compound  system  theory  remark  result
wurtzite AlN  Si-Ti pair (Si_Al–Ti_Al), charge -1, spin 3/2, about C1 symmetry, nucleus: N with 4 Al at 1.85 to 1.91 Å, 3.51 Å from the atom with the most spin  r²SCAN on HSE06 geometries  in a test radical the isotropic part was over 25% off the all-electron value  isotropic hyperfine parameter A_iso of ¹⁴N 15.5 MHz; ¹⁴N anisotropic hyperfine constant b (A∥ = a + 2b) 0.95 MHz
α-GaN  As-P pair (As_N–P_N), charge +1, spin 1/2, about C1 symmetry, nucleus: N with 4 Ga at 1.92 to 1.97 Å, 3.32 Å from the atom with the most spin  hybrid DFT (HSE06)  -  isotropic hyperfine parameter A_iso of ¹⁴N 10.6 MHz; ¹⁴N anisotropic hyperfine constant b (A∥ = a + 2b) 3.28 MHz; CQ(¹⁴N) 0.32 MHz; asymmetry parameter η 0.27; Voronoi atomic spin population ρ 0.064 electrons; l = 0 projected spin population in the atom's PAW sphere 0.004 electrons
c-boron nitride  Zn replacing B, charge +1, spin 1, about C3v symmetry, nucleus: N with 4 B at 1.55 to 1.57 Å, 2.38 Å from the atom with the most spin, mean of 3 alike  r²SCAN on HSE06 geometries  in a test radical the isotropic part was over 25% off the all-electron value  isotropic hyperfine parameter A_iso of ¹⁴N 1.70 MHz; ¹⁴N anisotropic hyperfine constant b (A∥ = a + 2b) 1.10 MHz